| crystal | space group | theory | remark | E_form [eV atom⁻¹] |
|---|---|---|---|---|
| Mg2CdTe3 | Cmc21 | PBEsol | - | -0.7 |
| CuAlS2 (copper aluminum disulfide) | P42/m, no. 84 | PBEsol | - | -0.7 |
| Na3TeO3F3 | R3, no. 146 | SevenNet-l3i5 (machine-learned potential) | - | -2.0 |
| Y4AgZn | P4/mmm, no. 123 | r2SCAN | - | -0.2 |
| Ag2LaCu | F-43m, no. 216 | HSE06 | doubtful: it includes the strain energy of another functional's geometry | -0.1 |
| Zr2TiN | Immm, no. 71 | HSE06 | doubtful: it includes the strain energy of another functional's geometry | -1.0 |
| Ga2Al3As4N | R3m, no. 160 | LDA | doubtful: it includes the strain energy of another functional's geometry | -0.4 |
| In4NPAs2 | P3m1, no. 156 | SevenNet-0 (machine-learned potential) | - | 0.0 |